Calculated properties

When tetragonal La₃Ni₂S₆ in I4/mmm (under biaxial strain of -1.2% in the (001) plane) is calculated with optB86b-vdW, the calculated band-gap energy is 0.00 eV.

When cubic Mn₂CoAl in F4̄3m (under biaxial strain of +1.5% in the (110) plane) is calculated with N12 (remark: doubtful), the largest atomic spin magnetic moment is 2.191 μ_B, the strain-induced change in total energy is 6.189 meV atom⁻¹ and the avg. in-plane stress (+ = tension) is 5.976 GPa.